Crystal & Space group & System & Functional & Calculated energy band gap [eV] \\
\hline
CsP$_{3}$Zn$_{4}$ & P4/mmm & - & HSE06 & 0.90 \\
rhombohedral LiScS$_2$ & No. 166 & - & HSE06 & 2.50 \\
orthorhombic K$_2$Be$_2$MnTe$_4$ & No. 23 & - & r²SCAN & 1.88 \\
LiTiPtGa & F-43m & start: HSE06 & GW (G0W0 from HSE06) & 1.48 \\
orthorhombic NbNiP & No. 62 & - & r²SCAN & 0.00 \\
cubic LuRu$_3$B & No. 221 & - & r²SCAN & 0.00 \\
rhombohedral Ni$_2$InSbO$_6$ & No. 146 & - & r2SCAN+U & 2.02 \\
tetragonal Li$_2$Mn$_5$As$_4$ & No. 121 & - & HSE06 & 1.18 \\